Simulation summary

rhombohedral Na4Hg3Ge (space group R-3m, rhombohedral) by DFT-r2SCAN → magnetic moment 0.00 Bohr magnetons per atom
orthorhombic Na2Ag2GeO4 (space group Pban, orthorhombic) by DFT-r2SCAN → magnetic moment 0.00 Bohr magnetons per atom
tetragonal K2MgSnS4 (space group I-4, tetragonal) by DFT-r2SCAN → magnetic moment 0.00 Bohr magnetons per atom
tetragonal Ru2Sn3 (space group P-4c2, tetragonal) by DFT-r2SCAN → magnetic moment 0.00 Bohr magnetons per atom
cubic LuAP (space group Ia-3, cubic) by DFT-HSE06 → magnetic moment 0.00 Bohr magnetons per atom
Li4Fe3MoO8 (space group R3m) by DFT-HSE06 → magnetic moment 0.75 Bohr magnetons per atom
hexagonal NdAuGe (space group P6_3mc, hexagonal) by DFT-PBE (remark: 4f moments left out) → magnetic moment 0.00 Bohr magnetons per atom
tetragonal RbNaNi2F6 (space group P4mm, tetragonal) by r2SCAN+U → magnetic moment 0.00 Bohr magnetons per atom
Mg(BF4)I (space group Cm) by DFT-r2SCAN → magnetic moment 0.00 Bohr magnetons per atom
cubic perovskite rubidium tin bromide by r2SCAN+rVV10 → magnetic moment 0.00 Bohr magnetons per atom
Rb3YCl6 (space group R-3) by r2SCAN0 → magnetic moment 0.00 Bohr magnetons per atom
tetragonal barium fluoride (space group I4/mmm, tetragonal) by DFT-PBE → magnetic moment 0.00 Bohr magnetons per atom
tetragonal LiCuCl2 (space group I-42d, tetragonal) by DFT-PBE → magnetic moment 0.00 Bohr magnetons per atom
triclinic AgSbSeS (space group P-1, triclinic) by r2SCAN+rVV10 → magnetic moment 0.00 Bohr magnetons per atom
orthorhombic K2PtBi (space group Cmcm, orthorhombic) by DFT-r2SCAN → magnetic moment 0.10 Bohr magnetons per atom
tetragonal Lu2BeO4 (space group I4/mmm, tetragonal) by DFT-HSE06 → magnetic moment 0.00 Bohr magnetons per atom
orthorhombic Sr2CO4 (space group Pnma, orthorhombic) by DFT-r2SCAN → magnetic moment 0.00 Bohr magnetons per atom
hexagonal PaUW2B6 (space group P-6m2, hexagonal) by DFT-PBE → magnetic moment 0.00 Bohr magnetons per atom
tetragonal Ti3Be5 (space group P4/mmm, tetragonal) by DFT-r2SCAN → magnetic moment 0.08 Bohr magnetons per atom
KTeF7 (space group Cmcm) by DFT-r2SCAN → magnetic moment 0.00 Bohr magnetons per atom
tetragonal TiV2H4 (space group I4/mmm, tetragonal) by DFT-r2SCAN → magnetic moment 0.00 Bohr magnetons per atom
RbLa2F7 (space group P-1) by DFT-PBE → magnetic moment 0.00 Bohr magnetons per atom
monoclinic CrMoO4 (space group Pc, monoclinic) by r2SCAN+U → magnetic moment 0.67 Bohr magnetons per atom
monoclinic Mg3TiCo4Ge4 (space group Pm, monoclinic) by DFT-r2SCAN → magnetic moment 0.00 Bohr magnetons per atom
tetragonal RhPb3 (space group I-42m, tetragonal) by DFT (LDA) → magnetic moment 0.00 Bohr magnetons per atom
cubic Ba2ZnPb (space group Fm-3m, cubic) by r2SCAN+rVV10 → magnetic moment 0.00 Bohr magnetons per atom
trigonal CaNi(CN)2 (space group P3m1, trigonal) by r2SCAN+rVV10 → magnetic moment 0.00 Bohr magnetons per atom
monoclinic Cu5Mn4F18 (space group P2_1/c, monoclinic) by DFT-r2SCAN (remark: the magnetic order is undecided) → magnetic moment 0.56 Bohr magnetons per atom
tetragonal silver(II) fluoride (space group I-4m2, tetragonal) by DFT-r2SCAN → magnetic moment 0.00 Bohr magnetons per atom
cubic La3Pt3Bi4 (space group I-43d, cubic) by DFT-PBE → magnetic moment 0.00 Bohr magnetons per atom
monoclinic Zn3HfTaN5 (space group P2_1, monoclinic) by DFT-r2SCAN → magnetic moment 0.00 Bohr magnetons per atom
orthorhombic barium orthotitanate (space group Fmm2, orthorhombic) by DFT-r2SCAN → magnetic moment 0.00 Bohr magnetons per atom